Calculated properties

[r2SCAN+rVV10 on rescaled r2SCAN geometries] AuAl2 [Fm-3m], N trapped at a vacancy of Au, N next to 4 Al (remark: not checked against measurements): Eb of interstitial N to the vacancy (no ZPE, Eb > 0 for attraction) = 2.47 eV, energy released when the vacancy captures an interstitial N atom (positive if exothermic, with r²SCAN zero-point correction) = 2.47 eV